Computed values

Q: What does ωB97M-V without VV10//ωB97X-D3(BJ) give for gaseous SeBr (name: selenium monobromide) (remark: not checked against measurements)?
A: The mean static electronic polarizability is 7.44 Å³.

Task: estimate the ωB97M-V without VV10//ωB97X-D3(BJ) result for gaseous AsH2(NHtBu) (name: (tert-butylamino)arsine) (remark: not checked against measurements).
Answer: mean static electronic polarizability 13.6 Å³

Q: What does ωB97M-V without VV10//ωB97X-D3(BJ) give for gaseous GeFCl2 (name: dichlorofluorogermyl radical) (remark: not checked against measurements)?
A: The mean static electronic polarizability is 8.90 Å³.

Task: estimate the ωB97M-V without VV10//ωB97X-D3(BJ) result for gaseous CuF(NH2) (name: amidofluorocopper) (remark: not checked against measurements).
Answer: mean static electronic polarizability 6.34 Å³

Task: estimate the ωB97M-V without VV10//ωB97X-D3(BJ) result for gaseous Ge(OH)(OiPr) (name: hydroxo(isopropoxo)germanium) (remark: not checked against measurements).
Answer: mean static electronic polarizability 11.7 Å³

Task: estimate the ωB97M-V without VV10//ωB97X-D3(BJ) result for gaseous MoF2(OH) (name: difluoro(hydroxo)molybdenum) (remark: not checked against measurements).
Answer: mean static electronic polarizability 6.25 Å³

Q: What does ωB97M-V without VV10//ωB97X-D3(BJ) give for gaseous MgF(OH) (name: fluoro(hydroxo)magnesium) (remark: not checked against measurements)?
A: The mean static electronic polarizability is 3.49 Å³.

Task: estimate the ωB97M-V without VV10//ωB97X-D3(BJ) result for gaseous HfCl3(NHMe) (name: trichloro(methylamido)hafnium) (remark: not checked against measurements).
Answer: mean static electronic polarizability 15.2 Å³

Q: What does ωB97M-V without VV10//ωB97X-D3(BJ) give for gaseous SnMe3(CH2Ph) (name: (benzyl)trimethyltin) (remark: not checked against measurements)?
A: The mean static electronic polarizability is 23.9 Å³.

Q: What does ωB97M-V without VV10//ωB97X-D3(BJ) give for gaseous HfMeCl (name: chloro(methyl)hafnium) (remark: not checked against measurements)?
A: The mean static electronic polarizability is 14.2 Å³.

Q: What does ωB97M-V without VV10//ωB97X-D3(BJ) give for gaseous InMe2(SMe) (name: (methanethiolato)dimethylindium) (remark: not checked against measurements)?
A: The mean static electronic polarizability is 14.9 Å³.

Q: What does ωB97M-V without VV10//ωB97X-D3(BJ) give for gaseous IrH(CO)2 (name: dicarbonylhydridoiridium) (remark: not checked against measurements)?
A: The mean static electronic polarizability is 11.0 Å³.

Q: What does ωB97M-V without VV10//ωB97X-D3(BJ) give for gaseous ReH4 (name: rhenium tetrahydride) (remark: not checked against measurements)?
A: The mean static electronic polarizability is 6.96 Å³.

Task: estimate the ωB97M-V without VV10//ωB97X-D3(BJ) result for gaseous GeI (name: iodogermylidyne radical) (remark: not checked against measurements).
Answer: mean static electronic polarizability 10.9 Å³

Q: What does ωB97M-V without VV10//ωB97X-D3(BJ) give for gaseous WF4(NH2) (name: amidotetrafluorotungsten) (remark: not checked against measurements)?
A: The mean static electronic polarizability is 7.56 Å³.

Q: What does ωB97M-V without VV10//ωB97X-D3(BJ) give for gaseous ReBr2 (name: rhenium dibromide) (remark: not checked against measurements)?
A: The mean static electronic polarizability is 12.8 Å³.